We ran r2SCAN+D4 on SmSI-type HfNCl and found that its mean atomic volume is 17.2 Å3/atom.
We ran r²SCAN on Ru₄Ga₂Al₂Si (I4/mmm, tetragonal) and found that its mean atomic volume is 13.2 Å3/atom.
When RuOsIr₂ (R3m, rhombohedral) is calculated with r²SCAN, the mean atomic volume is 14.0 Å3/atom.
When SnP₂O₆ (C2, monoclinic) is calculated with r2SCAN+rVV10, the mean atomic volume is 13.7 Å3/atom.
We ran r²SCAN on Ca₂Cu₁₀H (Amm2, orthorhombic) and found that its mean atomic volume is 13.8 Å3/atom.
We ran r²SCAN on LiNb₃O₄ (P-4m2, tetragonal) (no spin) and found that its mean atomic volume is 10.4 Å3/atom.
We ran r²SCAN on Cs₄NaGdO₄ (I222, orthorhombic) and found that its mean atomic volume is 24.8 Å3/atom.
We ran r²SCAN on Y₂Sc₂Ru₃H₂ (I4/mmm, tetragonal) and found that its mean atomic volume is 16.2 Å3/atom.